DFT results

Ge₄S₂SeTe (#6), Bi_{Te}, substitution level 1/4 | r2SCAN+rVV10 | substitution energy E_sub 1.09 eV
Si₃N₄, thin film exposing the (0001) face, ca. 7 Å thick, outermost nitrogen exchanged for phosphorus | DFT (LDA) | theoretical smallest valence-to-conduction band gap at the same k-point 1.665 eV